{"compound": "β-Si3N4(0001) with 6.0 F and 6.0 NH per nm²", "system": "recoil ejection of H from the surface, kick along the outward normal to the H atom, which has 1 H-N bond to the surface and lies 0.45 Å below the highest atom, 1.50 nm² cell at 0 K", "method": "r2SCAN", "remark": "not checked against measurements", "frozen-atom removal energy (to take neutral H far away with every atom frozen) [eV]": 5.02}
{"compound": "Si(111) surface capped with one H per outermost atom and then modified by adding HF at an areal density of 3.5 nm⁻²", "system": "recoil ejection of SiF3 from the surface, kick along the outward normal to the group SiF3 as a whole, which has 1 Si-Si bond to the surface and whose Si lies 0.93 Å below the highest atom, 1.15 nm² cell at 0 K", "method": "r2SCAN", "remark": "this method missed its lab check on differences between elements' cohesive energies", "frozen-atom removal energy (to take neutral SiF3 far away with every atom frozen) [eV]": 3.17}
{"compound": "initially bare Cu(111), then modified (added H: 18.2 per nm²)", "system": "recoil ejection of H from the surface, kick along the outward normal to the H atom, which has 3 H-Cu bonds to the surface and is outermost, 0.66 nm² cell at 0 K", "method": "RPBE on r2SCAN geometries", "remark": "the same calculation in r2SCAN missed its lab check on differences between elements' cohesive energies", "frozen-atom removal energy (to take neutral H far away with every atom frozen) [eV]": 2.08}
{"compound": "aminated monoclinic HfO2(001), with 3.8 bridging NH2 and 3.8 bridging OH per nm²", "system": "recoil ejection of OH from the surface, kick along the outward normal to the group OH as a whole, which has 2 O-Hf bonds to the surface and whose O lies 1.69 Å below the highest atom, 1.06 nm² cell at 0 K", "method": "r2SCAN+rVV10 on r2SCAN geometries", "remark": "not checked against measurements", "frozen-atom removal energy (to take neutral OH far away with every atom frozen) [eV]": 6.82}
{"compound": "bare Si0.5Ge0.5(100), with buckled dimers (p(2×2))", "system": "recoil ejection of Si from the surface, kick along the outward normal to the Si atom, which has 3 Si-Ge bonds to the surface and lies 0.88 Å below the highest atom, 1.22 nm² cell at 0 K", "method": "PBEsol on r2SCAN geometries", "remark": "not checked against measurements", "frozen-atom removal energy (to take neutral Si far away with every atom frozen) [eV]": 6.21}
{"compound": "initially bare α-quartz SiO2(0001), closed by siloxane bridges, then modified (added HF: 0.7 per nm²)", "system": "recoil ejection of F from the surface, kick along the outward normal to the F atom, which has 1 F-Si bond to the surface and is outermost, 1.44 nm² cell at 0 K", "method": "r2SCAN", "remark": "not checked against measurements", "frozen-atom removal energy (to take neutral F far away with every atom frozen) [eV]": 7.05}
{"compound": "pristine TiN(100) after an uptake of 8.4 F atoms nm⁻²", "system": "recoil ejection of F from the surface, kick along the outward normal to the F atom, which has 1 F-Ti bond to the surface and is outermost, 0.71 nm² cell at 0 K", "method": "RPBE on r2SCAN geometries", "remark": "not checked against measurements", "frozen-atom removal energy (to take neutral F far away with every atom frozen) [eV]": 5.44}